First-principles data

terbium nitride (Fm-3m, cubic) / r2SCAN meta-GGA / 1D u_rms(Tb) at 298 K 0.060 angstrom / 1D u_rms(N) at 298 K 0.071 angstrom